compound & observed & method & remark & result \\
\hline
junction between Zn$_{0.625}$Cd$_{0.375}$S$_{0.125}$Se$_{0.875}$ and ZnSe, (110) orientation, at the in-plane lattice constant of Zn$_{0.625}$Cd$_{0.375}$S$_{0.125}$Se$_{0.875}$ & - & HSE06+SOC & - & CBO (ZnSe relative to Zn$_{0.625}$Cd$_{0.375}$S$_{0.125}$Se$_{0.875}$) 0.216 eV; VBO (Zn$_{0.625}$Cd$_{0.375}$S$_{0.125}$Se$_{0.875}$ relative to ZnSe) -0.0921 eV; theoretical E$_{g}$(Zn$_{0.625}$Cd$_{0.375}$S$_{0.125}$Se$_{0.875}$) 1.92 eV; theoretical E$_{g}$(ZnSe) 2.04 eV \\
Zn0.9375Cd0.0625Se0.75Te0.25/Zn0.375Cd0.625S on GaAs(001) & - & HSE06+SOC & - & CBO (Zn$_{0.375}$Cd$_{0.625}$S relative to Zn$_{0.9375}$Cd$_{0.0625}$Se$_{0.75}$Te$_{0.25}$) -0.507 eV; VBO (Zn$_{0.9375}$Cd$_{0.0625}$Se$_{0.75}$Te$_{0.25}$ relative to Zn$_{0.375}$Cd$_{0.625}$S) 1.09 eV; theoretical E$_{g}$(Zn$_{0.9375}$Cd$_{0.0625}$Se$_{0.75}$Te$_{0.25}$) 1.85 eV; theoretical E$_{g}$(Zn$_{0.375}$Cd$_{0.625}$S) 2.43 eV \\
Al0.875Ga0.125Sb/In0.75Al0.0625Ga0.1875As on InAs(001) & - & HSE06+SOC & - & CBO (In$_{0.75}$Al$_{0.0625}$Ga$_{0.1875}$As relative to Al$_{0.875}$Ga$_{0.125}$Sb) -1.24 eV; VBO (Al$_{0.875}$Ga$_{0.125}$Sb relative to In$_{0.75}$Al$_{0.0625}$Ga$_{0.1875}$As) 0.229 eV; theoretical E$_{g}$(Al$_{0.875}$Ga$_{0.125}$Sb) 1.36 eV; theoretical E$_{g}$(In$_{0.75}$Al$_{0.0625}$Ga$_{0.1875}$As) 0.344 eV \\
BaZr0.5Ti0.5O3/BaZrO3 on La0.5Bi0.5LuO3(001) & - & a dielectric-dependent hybrid+SOC & this method failed a lab check: barrier for electrons & CBO (BaZrO$_{3}$ relative to BaZr$_{0.5}$Ti$_{0.5}$O$_{3}$) 0.881 eV \\
AlAs0.1875P0.8125/AlP on Al0.75Ga0.25P(001) & - & HSE06+SOC & - & CBO (AlP relative to AlAs$_{0.1875}$P$_{0.8125}$) -0.00465 eV; VBO (AlAs$_{0.1875}$P$_{0.8125}$ relative to AlP) 0.175 eV; theoretical E$_{g}$(AlAs$_{0.1875}$P$_{0.8125}$) 2.07 eV; theoretical E$_{g}$(AlP) 2.24 eV \\
junction between ZnTe$_{0.5}$S$_{0.5}$ and Hg$_{0.0625}$Zn$_{0.9375}$S$_{0.8125}$Te$_{0.1875}$, (001) orientation, at the in-plane lattice constant of GaAs & - & HSE06+SOC & - & CBO (Hg0.0625Zn0.9375S0.8125Te0.1875 relative to ZnTe0.5S0.5) -0.447 eV; VBO (ZnTe0.5S0.5 relative to Hg0.0625Zn0.9375S0.8125Te0.1875) 0.469 eV; theoretical E$_{g}$(ZnTe0.5S0.5) 2.15 eV; theoretical E$_{g}$(Hg$_{0.0625}$Zn$_{0.9375}$S$_{0.8125}$Te$_{0.1875}$) 2.18 eV \\
junction between GaAs and AlAs, (110) orientation, at the in-plane lattice constant of AlAs$_{0.3125}$P$_{0.6875}$ & the interface of GaAs with AlAs: conduction band offset = 0.29 eV (AlAs's edge is the higher, 300 K), valence band offset = 0.55 eV (in size, film, (100) face, epitaxial heterostructure, from AlxGa1-xAs/GaAs studies) & HSE06+SOC & - & CBO (AlAs relative to GaAs) -0.381 eV; VBO (GaAs relative to AlAs) 0.578 eV; theoretical E$_{g}$(GaAs) 1.44 eV; theoretical E$_{g}$(AlAs) 1.64 eV \\
In0.5625Ga0.4375As/In0.75Al0.25As on InAs(001) & - & HSE06+SOC & - & CBO (In$_{0.75}$Al$_{0.25}$As relative to In$_{0.5625}$Ga$_{0.4375}$As) 0.247 eV; VBO (In$_{0.5625}$Ga$_{0.4375}$As relative to In$_{0.75}$Al$_{0.25}$As) 0.219 eV; theoretical E$_{g}$(In$_{0.5625}$Ga$_{0.4375}$As) 0.208 eV; theoretical E$_{g}$(In$_{0.75}$Al$_{0.25}$As) 0.674 eV \\
LaAl0.5In0.5O3/Sr0.5Pb0.5TiO3 on LaAl0.5In0.5O3(001) & - & a dielectric-dependent hybrid+SOC & this method failed a lab check: barrier for electrons & CBO (Sr$_{0.5}$Pb$_{0.5}$TiO$_{3}$ relative to LaAl$_{0.5}$In$_{0.5}$O$_{3}$) -2.60 eV \\
junction between InP and Al$_{0.5}$In$_{0.5}$As, (001) orientation, at the in-plane lattice constant of InAs$_{0.875}$P$_{0.125}$ & - & HSE06+SOC & - & CBO (Al0.5In0.5As relative to InP) 0.161 eV; VBO (InP relative to Al0.5In0.5As) -0.135 eV; theoretical E$_{g}$(InP) 1.06 eV; theoretical E$_{g}$(Al0.5In0.5As) 1.08 eV \\
junction between Ga$_{0.4375}$Al$_{0.5625}$As and GaP$_{0.125}$As$_{0.875}$, (001) orientation, at the in-plane lattice constant of GaAs & - & HSE06+SOC & - & CBO (GaP0.125As0.875 relative to Ga0.4375Al0.5625As) -0.261 eV; VBO (Ga0.4375Al0.5625As relative to GaP0.125As0.875) -0.295 eV; theoretical E$_{g}$(Ga0.4375Al0.5625As) 1.96 eV; theoretical E$_{g}$(GaP0.125As0.875) 1.40 eV \\
junction between AlP and Al$_{0.6875}$In$_{0.3125}$As, (001) orientation, at the in-plane lattice constant of GaAs & - & HSE06+SOC & - & CBO (Al0.6875In0.3125As relative to AlP) 0.517 eV; VBO (AlP relative to Al0.6875In0.3125As) -0.649 eV; theoretical E$_{g}$(AlP) 1.89 eV; theoretical E$_{g}$(Al0.6875In0.3125As) 1.75 eV \\